Calculated properties

compound & symmetry & case & method & result \\
\hline
tetragonal TaMo$_8$ intermetallic & I4/mmm & - & HISS & density of states within about 0.2 eV of the Fermi level 0.373 states/eV per atom \\
Nb2TiSiC4 & P3m1 & neutral C vacancy (next to 4 Nb), 32-atom cell & PBEsol & density of states within about 0.4 eV of the Fermi level 0.346 states/eV per atom \\